First-principles data

crystal	symmetry	method	result
Al9Co2La	I41/amd, tetragonal	DFT (r2SCAN)	main component V_zz of the EFG tensor at La -4.01 ×10²¹ V/m²; EFG asymmetry parameter η at the La site 0.00; La NQCC (absolute value) 20.0 MHz; maximum lanthanum nuclear quadrupole resonance (NQR) frequency 4.28 MHz; main component V_zz of the EFG tensor at Co 1.94 ×10²¹ V/m²; EFG asymmetry parameter η at the Co site 0.10
Ag8Cr	I4/mmm, tetragonal	DFT (r2SCAN)	main component V_zz of the EFG tensor at Cr -0.36 ×10²¹ V/m²; EFG asymmetry parameter η at the Cr site 0.00; Cr NQCC (absolute value) 1.31 MHz; maximum chromium nuclear quadrupole resonance (NQR) frequency 0.657 MHz
Ac2RbI7	Cmmm, orthorhombic	r2SCAN+rVV10	main component V_zz of the EFG tensor at Rb 0.95 ×10²¹ V/m²; EFG asymmetry parameter η at the Rb site 0.84; Rb NQCC (absolute value) 3.07 MHz; maximum rubidium nuclear quadrupole resonance (NQR) frequency 1.70 MHz; main component V_zz of the EFG tensor at Ac 7.88 ×10²¹ V/m²; EFG asymmetry parameter η at the Ac site 0.71
RhMn2	Pnma, orthorhombic	DFT (r2SCAN)	main component V_zz of the EFG tensor at Rh 3.08 ×10²¹ V/m²; EFG asymmetry parameter η at the Rh site 0.05